Simulation summary

1. (110) face of bare molybdenum, ordered monolayer of the thiol C11H22S (R-SH → RS* + ½ H2, R = undec-10-enyl), 4.77 molecules per nm², 1 per cell: rev-vdW-DF2 (remark: this kind of calculation missed its lab check) d$_{SAM}$ (top uncoated-surface atom to top adsorbate atom, excl. H) 13.8 angstrom
2. (0001) face of bare cobalt, ordered monolayer of the phosphonic acid C4H11O3P (R-PO(OH)2 → RPO3* + H2, R = butyl), 4.76 molecules per nm², 1 per cell: rev-vdW-DF2 (remark: this kind of calculation missed its lab check) d$_{SAM}$ (top uncoated-surface atom to top adsorbate atom, excl. H) 6.9 angstrom
3. (111) face of bare gold, ordered monolayer of the thiol C12H10S (R-SH → RS* + ½ H2, R = biphenyl-4-yl), 3.92 molecules per nm², 2 per cell: rev-vdW-DF2 (remark: this kind of calculation missed its lab check; without the metal adatoms that real thiolates bind; without the herringbone reconstruction) d$_{SAM}$ (top uncoated-surface atom to top adsorbate atom, excl. H) 8.9 angstrom
4. clean alpha-Al$_2$O$_3$ (0001), ordered monolayer of the carboxylic acid C19H38O2 (R-COOH → RCOO* + H*, R = octadecyl, H* on a surface anion), 3.41 molecules per nm², 2 per cell: rev-vdW-DF2 (remark: this kind of calculation missed its lab check) d$_{SAM}$ (top uncoated-surface atom to top adsorbate atom, excl. H) 16.7 angstrom
5. (100) face of bare copper, ordered monolayer of the carboxylic acid C11H5F17O2 (R-COOH → RCOO* + ½ H2, R = 1H,1H,2H,2H-perfluorodecyl), 3.16 molecules per nm², 1 per cell: rev-vdW-DF2 (remark: this kind of calculation missed its lab check) d$_{SAM}$ (top uncoated-surface atom to top adsorbate atom, excl. H) 14.0 angstrom
6. bare (001) surface of the monoclinic polymorph of HfO$_2$, ordered monolayer of the thiol C12H23F3S (R-SH → RS* + H*, R = 12,12,12-trifluorododecyl, H* on a surface anion), 2.53 molecules per nm², 2 per cell: rev-vdW-DF2 (remark: this kind of calculation missed its lab check; includes a rearrangement of the surface) d$_{SAM}$ (top uncoated-surface atom to top adsorbate atom, excl. H) 9.4 angstrom
7. bare TiN(100), ordered monolayer of the phosphonic acid C8H19O3P (R-PO(OH)2 → RPO3H* + ½ H2, R = octyl), 4.48 molecules per nm², 2 per cell: rev-vdW-DF2 (remark: this kind of calculation missed its lab check) d$_{SAM}$ (top uncoated-surface atom to top adsorbate atom, excl. H) 11.3 angstrom
8. bare anatase TiO2(101), ordered monolayer of the carboxylic acid C13H10O2 (R-COOH → RCOO* + H*, R = biphenyl-4-yl, H* on a surface anion), 5.17 molecules per nm², 2 per cell: rev-vdW-DF2 (remark: this kind of calculation missed its lab check; protons moved, so the layer isn't quite the equation's product) d$_{SAM}$ (top uncoated-surface atom to top adsorbate atom, excl. H) 10.5 angstrom
9. (0001) face of bare ruthenium, ordered monolayer of the carboxylic acid C7H6O2 (R-COOH → RCOO* + ½ H2, R = phenyl), 3.97 molecules per nm², 2 per cell: rev-vdW-DF2 (remark: this kind of calculation missed its lab check) d$_{SAM}$ (top uncoated-surface atom to top adsorbate atom, excl. H) 6.7 angstrom
10. hydroxylated (0001) surface of α-quartz SiO$_2$ (geminal silanols, 9.7 OH/nm²), ordered monolayer of the aminosilane C8H21NSi (O-H* + R-SiMe2(NMe2) → O-SiMe2R* + HNMe2, R = butyl), 1.95 molecules per nm², 2 per cell: rev-vdW-DF2 (remark: this kind of calculation missed its lab check) d$_{SAM}$ (top uncoated-surface atom to top adsorbate atom, excl. H) 4.3 angstrom
11. (110) face of bare tungsten, ordered monolayer of the carboxylic acid C13H10O2 (R-COOH → RCOO* + ½ H2, R = biphenyl-4-yl), 4.72 molecules per nm², 2 per cell: rev-vdW-DF2 (remark: this kind of calculation missed its lab check) d$_{SAM}$ (top uncoated-surface atom to top adsorbate atom, excl. H) 11.4 angstrom
12. H-passivated Si(111) surface with one H per top-layer Si, ordered monolayer of the alkene C6H12 (Si-H* + R-CH=CH2 → Si-CH2CH2R*, R = butyl), 5.21 molecules per nm², 2 per cell: rev-vdW-DF2 (remark: this kind of calculation missed its lab check) d$_{SAM}$ (top uncoated-surface atom to top adsorbate atom, excl. H) 8.2 angstrom
13. bare (001) surface of the monoclinic polymorph of WO$_3$, ordered monolayer of the alcohol C10H5F17O (R-OH → RO* + H*, R = 1H,1H,2H,2H-perfluorodecyl, H* on a surface anion), 1.84 molecules per nm², 1 per cell: rev-vdW-DF2 (remark: this kind of calculation missed its lab check; protons moved, so the layer isn't quite the equation's product) d$_{SAM}$ (top uncoated-surface atom to top adsorbate atom, excl. H) 7.5 angstrom
14. bare ($\bar{1}$11) surface of the monoclinic polymorph of ZrO$_2$, ordered monolayer of the thiol C8H18S (R-SH → RS* + H*, R = octyl, H* on a surface anion), 2.25 molecules per nm², 1 per cell: rev-vdW-DF2 (remark: this kind of calculation missed its lab check) d$_{SAM}$ (top uncoated-surface atom to top adsorbate atom, excl. H) 4.8 angstrom